DFT results

compound  case  method  remark  result
reaction dmap* → CH3CHCH2N(CH3)CH3* + O* on Ni/Si-terminated NiSi(111)  dmap: 1-dimethylamino-2-propoxide  harmonic transition-state theory on RPBE//rev-vdW-DF2  further bonds break past the saddle  log10 of the forward rate constant in s⁻¹ at 200 °C 2.3; log10 of the forward rate constant in s⁻¹ at 300 °C 4.2; log10 of the forward rate constant in s⁻¹ at 400 °C 5.6; log₁₀(k_−1/s⁻¹), reverse step, per site with θ = 1 for each reacting adsorbate, T = 300 °C -5.9
the reaction Co(PF3)* → Co* + PF3* on Al/Co-terminated CoAl(110)  -  harmonic transition-state theory on RPBE//rev-vdW-DF2  the saddle has no imaginary mode on a rigid slab; an earlier saddle may be higher; the saddle is mainly another motion than the bond's breaking  log10 of the forward rate constant in s⁻¹ at 200 °C 13.0; log10 of the forward rate constant in s⁻¹ at 300 °C 13.1; log10 of the forward rate constant in s⁻¹ at 400 °C 13.1
reaction Rh(Me-amd)* + H* → Rh* + HMe-amd* on Si-terminated MnP-type RhSi(011) (axes b < a < c)  HMe-amd: N,N'-dimethylacetamidine, Me-amd: N,N'-dimethylacetamidinate  harmonic transition-state theory on optB88-vdW//rev-vdW-DF2  the same calculation in rev-vdW-DF2 missed its lab check on barriers; the saddle is only one stage's, and another may be higher; DFT didn't follow the whole path  lg(k_f/s⁻¹) at 200 °C, site-normalised, unit coverages 3.2; lg(k_f/s⁻¹) at 300 °C, site-normalised, unit coverages 4.8; lg(k_f/s⁻¹) at 400 °C, site-normalised, unit coverages 6.0; log₁₀(k_−1/s⁻¹), reverse step, per site with θ = 1 for each reacting adsorbate, T = 300 °C 9.3
reaction Rh(acac)(CO)2* → Rh(CH3C(O)CHC(CH2)O)(CO)2* + H* on Rh(111) precovered with 10.2 O per nm²  1.57 nm² cell, acac: acetylacetonate  harmonic transition-state theory on RPBE//rev-vdW-DF2  may be too fast, as any rise to the separated fragments isn't counted; the reactant is unbound in this method, so this means little  log10 of the forward rate constant in s⁻¹ at 200 °C -3.8; log10 of the forward rate constant in s⁻¹ at 300 °C -1.0; log10 of the forward rate constant in s⁻¹ at 400 °C 1.1
RuH2(PF3)* → RuH(PF3)* + H* on Ru(0001)  -  harmonic transition-state theory on rev-vdW-DF2  this method missed its lab check on barriers; the barrier may be too low, as DFT didn't follow the whole path  log10 of the forward rate constant in s⁻¹ at 200 °C 12.1; log10 of the forward rate constant in s⁻¹ at 300 °C 12.3; log10 of the forward rate constant in s⁻¹ at 400 °C 12.4
SiClI* → SiCl* + I* on the Si-terminated NiSi2(111) surface  -  harmonic transition-state theory on optB88-vdW//rev-vdW-DF2  the same calculation in rev-vdW-DF2 missed its lab check on barriers; no saddle, as the path falls straight to the products  log10 of the forward rate constant in s⁻¹ at 200 °C 12.7; log10 of the forward rate constant in s⁻¹ at 300 °C 12.6; log10 of the forward rate constant in s⁻¹ at 400 °C 12.6; log₁₀(k_−1/s⁻¹), reverse step, per site with θ = 1 for each reacting adsorbate, T = 300 °C 10.6
Al(CH3)2* + TiBr4* ⟶ Al(CH3)2Br* + TiBr3* step at the Al-terminated γ-TiAl (110) slab  -  harmonic transition-state theory on r2SCAN+rVV10//rev-vdW-DF2  the same calculation in rev-vdW-DF2 missed its lab check on barriers; the energy of spin polarization is rev-vdW-DF2's; a lower minimum lies just before the saddle; the slab's lower magnetic state isn't used  lg(k_f/s⁻¹) at 200 °C, site-normalised, unit coverages 11.8; lg(k_f/s⁻¹) at 300 °C, site-normalised, unit coverages 11.8; lg(k_f/s⁻¹) at 400 °C, site-normalised, unit coverages 11.8
CH3CCH3* dissociation into CH3CCH2* and H* on the Si-terminated C49-TiSi2(021) surface (a < c < b)  -  harmonic transition-state theory on RPBE//rev-vdW-DF2  -  log10 of the forward rate constant in s⁻¹ at 200 °C 7.8; log10 of the forward rate constant in s⁻¹ at 300 °C 8.7; log10 of the forward rate constant in s⁻¹ at 400 °C 9.3; log₁₀(k_−1/s⁻¹), reverse step, per site with θ = 1 for each reacting adsorbate, T = 300 °C 6.2
reaction Ti(NH2)CpCl2* → TiCpCl2* + NH2* on N/Ti-terminated TiN(100)  -  harmonic transition-state theory on optB88-vdW//rev-vdW-DF2  the same calculation in rev-vdW-DF2 missed its lab check on barriers  log10 of the forward rate constant in s⁻¹ at 200 °C 4.9; log10 of the forward rate constant in s⁻¹ at 300 °C 6.3; log10 of the forward rate constant in s⁻¹ at 400 °C 7.3; log₁₀(k_−1/s⁻¹), reverse step, per site with θ = 1 for each reacting adsorbate, T = 300 °C 8.0
the reaction AlH2I* → AlHI* + H* on Mo(110)  -  harmonic transition-state theory on rev-vdW-DF2  this method missed its lab check on barriers; a bond is so stretched that an adsorbate may be little more than its pieces  log10 of the forward rate constant in s⁻¹ at 200 °C 13.0; log10 of the forward rate constant in s⁻¹ at 300 °C 13.1; log10 of the forward rate constant in s⁻¹ at 400 °C 13.1
reaction dmap* → CH3CHCH2N(CH3)CH3* + O* on Al-terminated θ-CuAl2(001)  dmap: 1-dimethylamino-2-propoxide  harmonic transition-state theory on rev-vdW-DF2  this method missed its lab check on barriers; a structure isn't fully relaxed  log10 of the forward rate constant in s⁻¹ at 200 °C 3.7; log10 of the forward rate constant in s⁻¹ at 300 °C 5.5; log10 of the forward rate constant in s⁻¹ at 400 °C 6.7; log₁₀(k_−1/s⁻¹), reverse step, per site with θ = 1 for each reacting adsorbate, T = 300 °C -6.5
SiIN(CH3)2(a) → N(CH3)2(a) + SiI(a) at the Si-terminated WSi2(112) surface, tetragonal polymorph  -  harmonic transition-state theory on r2SCAN+rVV10//rev-vdW-DF2  the same calculation in rev-vdW-DF2 missed its lab check on barriers  log10 of the forward rate constant in s⁻¹ at 200 °C 12.2; log10 of the forward rate constant in s⁻¹ at 300 °C 12.4; log10 of the forward rate constant in s⁻¹ at 400 °C 12.5; log₁₀(k_−1/s⁻¹), reverse step, per site with θ = 1 for each reacting adsorbate, T = 300 °C 10.2
dissociation of adsorbed CCHCHCHCHC into adsorbed CHCHCHC and adsorbed CHC on the Ru/Si-terminated (110) surface of CsCl-type RuSi  -  harmonic transition-state theory on optB88-vdW//rev-vdW-DF2  the same calculation in rev-vdW-DF2 missed its lab check on barriers  log10 of the forward rate constant in s⁻¹ at 200 °C 0.2; log10 of the forward rate constant in s⁻¹ at 300 °C 2.5; log10 of the forward rate constant in s⁻¹ at 400 °C 4.1; log₁₀(k_−1/s⁻¹), reverse step, per site with θ = 1 for each reacting adsorbate, T = 300 °C 9.0
decomposition of chemisorbed or physisorbed CHNH2 to surface-bound CNH2 and H on Si/Ti-terminated Ti5Si3(0001)  -  harmonic transition-state theory on optB88-vdW//rev-vdW-DF2  the same calculation in rev-vdW-DF2 missed its lab check on barriers; the program warned about an electronic state  log10 of the forward rate constant in s⁻¹ at 200 °C 6.0; log10 of the forward rate constant in s⁻¹ at 300 °C 7.2; log10 of the forward rate constant in s⁻¹ at 400 °C 8.2; log₁₀(k_−1/s⁻¹), reverse step, per site with θ = 1 for each reacting adsorbate, T = 300 °C -1.6
reaction AlH2(iPr-amd)* → AlH(iPr-amd)* + H* on Co(0001)  iPr-amd: N,N'-diisopropylacetamidinate  harmonic transition-state theory on rev-vdW-DF2  this method missed its lab check on barriers  log10 of the forward rate constant in s⁻¹ at 200 °C 11.9; log10 of the forward rate constant in s⁻¹ at 300 °C 12.0; log10 of the forward rate constant in s⁻¹ at 400 °C 12.0; base-10 logarithm of the reactive sticking coefficient at 300 °C 0.0
SiHCH3* → SiCH3* + H* on the Si-terminated TaSi2(10-12) surface  -  harmonic transition-state theory on r2SCAN+rVV10//rev-vdW-DF2  the same calculation in rev-vdW-DF2 missed its lab check on barriers; the surface itself rearranges  log10 of the forward rate constant in s⁻¹ at 200 °C 12.6; log10 of the forward rate constant in s⁻¹ at 300 °C 12.7; log10 of the forward rate constant in s⁻¹ at 400 °C 12.7